Computed values

When Ba5H(BO3)3 (No. 20) is calculated with r2SCAN, the mean Bader charge (Ba) is 1.60 e, the mean Bader charge (H) is -0.74 e, the mean Bader charge (B) is 2.38 e and the mean Bader charge (O) is -1.60 e.

When SrLa3Au4 (No. 123) is calculated with r2SCAN (remark: metallic, and in good metals electrons carry most of the heat), the bulk over shear modulus is 3.01, the longitudinal sound speed is 3.07 km/s, the transverse sound speed is 1.48 km/s, the mean sound speed is 1.66 km/s, the Debye temperature is 165 K and the minimum lattice thermal conductivity is 0.37 W/(m K).

When CsU2S4 (No. 10) is calculated with r²SCAN+rVV10, the nearest neighbours (U–S) is 2.74 Å and the nearest neighbours (Cs–S) is 3.55 Å.

When LiGaI3 (P21/m) is calculated with r²SCAN + SOC, the valence spin splitting is 0.00 meV, the valence spin splitting coefficient α is 0.00 eV Å, the conduction spin splitting is 0.00 meV and the conduction spin splitting coefficient α is 0.00 eV Å.

When Ag3GaAl4 (Pmn21) is calculated with r2SCAN, the electrons per atom (filled shells, Al 3p) is 2.2 and the band centre from the Fermi level (filled shells, Al 3p) is -4.04 eV.

We ran r2SCAN on HfRhPdZn (No. 119) and found that its nearest neighbours (Hf–Pd) is 2.74 Å, its nearest neighbours (Hf–Rh) is 2.74 Å and its nearest neighbours (Rh–Zn) is 2.74 Å.

When Hf2Ir3Al9 (No. 63) is calculated with r2SCAN, the elastic constant (C11) is 319 GPa, the elastic constant (C12) is 101 GPa, the elastic constant (C13) is 82.8 GPa, the elastic constant (C22) is 325 GPa, the elastic constant (C23) is 84.0 GPa and the elastic constant (C33) is 293 GPa.

We ran r2SCAN on Tl3Mg2ZnF9 (P-3m1) and found that its hole mass (in the ab plane) is 1.9 m_e and its hole mass (along c) is 1.9 m_e.